At the MS0 level, Au2NiSn in R3m (applied [1-100]–[0001] shear of +1.8%) shows a calculated E_g of 0.00 eV.

At the HSE06 level, Cd3Zn3SeTe5 in P2/m shows a calculated E_g of 0.00 eV.